Computed values

At the ωB97X-D3(BJ) level, gaseous SiH2MeCl (name: chloro(methyl)silane) shows a H-Si-H bond angle of 110 degrees.